Calculated properties

Task: estimate the r²SCAN molecular dynamics result for the recoil ejection of H2O from the surface of hydroxylated m-HfO$_2$(-111) (terminal OH: 2.3 nm⁻², bridging OH: 2.3 nm⁻²) plus 0.8 nm⁻² HCl (H$_2$O launched as a whole with 1.709 eV along the outward normal, its O having 1 bond to surface Hf and lying 0.59 Å below the outermost atom, 1.31 nm² surface cell, T = 0 K, single trajectory) (remark: may be off, as the trajectory didn't conserve energy well).
Answer: largest slab-atom displacement at the moment the ejected H$_2$O comes clear 0.53 Å